Computed values

orthorhombic CrF2 (Pbca, #61) | r2SCAN+U | D_calc 4.04 g/cm³ | energy relative to competing phases 14 meV/atom; vs measured: CrF2 (monoclinic, P21/c): density = 3.79 g/cm³
monoclinic Mg3BaGeN4 (Cm, #8) | DFT (r2SCAN) | D_calc 4.58 g/cm³ | energy relative to competing phases 17 meV/atom | crystal binding energy relative to isolated atoms 4.16 eV atom⁻¹
TaWRe2 (Fm-3m) | DFT (r2SCAN) | D_calc 19.45 g/cm³ | energy relative to competing phases 46 meV/atom | crystal binding energy relative to isolated atoms 7.97 eV atom⁻¹ | density of states at the Fermi energy 0.52 per eV per atom
rhombohedral TaBe3BO7 (R3m, #160) | DFT (r2SCAN) | D_calc 5.05 g/cm³ | crystal binding energy relative to isolated atoms 6.67 eV atom⁻¹
orthorhombic NiRbO2 (Cmcm, #63) | DFT (PBEsol) | D_calc 3.83 g/cm³ | energy relative to competing phases 4 meV/atom
tetragonal SnBe2P2Se (I-4m2, #119) | DFT (r2SCAN) | D_calc 4.01 g/cm³ | energy relative to competing phases 25 meV/atom | crystal binding energy relative to isolated atoms 3.85 eV atom⁻¹
monoclinic SnAs2 (C2/m, #12) | DFT (r2SCAN) | D_calc 5.49 g/cm³ | energy relative to competing phases 44 meV/atom | crystal binding energy relative to isolated atoms 3.01 eV atom⁻¹
CsLaIn4I8 (P1) | r2SCAN+rVV10 | D_calc 5.13 g/cm³ | energy relative to competing phases 38 meV/atom | crystal binding energy relative to isolated atoms 2.97 eV atom⁻¹